Within r2SCAN+D3(BJ)-ATM, SrPtCuZn in R3m (remark: doubtful) is found to have a DOS near E_F (about ±0.4 eV) of 0.338 states/eV per atom. Within PBEsol, FeCo4 in R-3m is found to have a formation energy from the elements of 0.06 eV per atom. The neutral Hf vacancy in Y2HfZrN4 in P2/m (relative to the pure elements, supercell of 64 atoms) was studied in r²SCAN (remark: doubtful), where its E_f equals 3.64 eV. Within r²SCAN, N-site S (next to 1 In, 2 Sc and 3 Y) in Y3Sc3In2N8 in P2/m (1 out of 16) is found to have a cell parameter a of 5.797 Å, a lattice constant b of 3.358 Å, a unit-cell edge length c of 11.08 Å, an average distance from the impurity site to the 6 nearest atoms of 2.556 Å and a relative variation of the volume per atom of 2.978 %. The (11-20) surface of NaGdSe2 in R-3m (6.2 Å film) was studied in HSE06 (remark: doubtful: it includes the strain energy of another functional's geometry), where its surface energy σ equals 0.82 J/m2. MoAs2 in C2/m was studied in r²SCAN, where its shortest nearest-neighbor distance equals 2.438 Å. Within PBEsol, the neutral Pd vacancy (site 4 of 5) in CrPd14Te in P4/mmm (32-site supercell) is found to have a DOS near E_F (about ±0.4 eV) of 1.205 states/eV per atom, a spin polarisation near the Fermi level of 18.72 % and a max. atomic spin moment m_s of 2.982 μ_B. Cd-site Ga (site 4 of 6) in Cd6STe5 in P3m1 (1 out of 18) was studied in BEEF-vdW (remark: doubtful: it includes the strain energy of another functional's geometry), where its substitution energy E_sub equals 0.70 eV. The neutral S vacancy (next to 1 Ca and 5 Sr) in Sr4CaS5 in I4/mmm (30-site supercell) was studied in r²SCAN, where its mean radial shift ⟨Δr⟩ of the defect's first neighbours (negative if inward) equals 0.002 Å and its maximum host-atom displacement equals 0.034 Å. HfTi7N4 in Imm2 was studied in HSE06, where its DOS near E_F (about ±0.4 eV) equals 0.349 states/eV per atom. The (100) surface of AgPbSeF in P4/nmm (12.3 Å film) was studied in r²SCAN, where its E_vac − E_VBM equals 4.95 eV. Within LDA, an atomically thin sheet of InGaSeTe in P6_3mc (2 layers thick) (remark: doubtful) is found to have an E_vac − E_VBM of 5.84 eV. Sn-site Nb in wurtzstannite Cu2ZnSnS4 (1 out of 4) was studied in PBE0, where its computed occupied-unoccupied gap equals 1.763 eV, its total magnetization of the cell equals 1 μ_B and its max. atomic spin moment m_s equals 0.675 μ_B. The neutral Cu vacancy in Pt5Cu3 in R-3m (Cu-rich limit, 32-atom supercell) was studied in r2SCAN+SOC (remark: doubtful), where its E_f equals 1.17 eV. The (001) surface of Ba5As2 in C2/c (8.6 Å film) was studied in r²SCAN, where its DOS near E_F (about ±0.2 eV) equals 0.780 states/eV per atom. Within BLYP, the Ca3Mg2In2(010) surface in Immm (film 10.0 angstroms in thickness) is found to have a surface energy σ of 0.63 J/m2.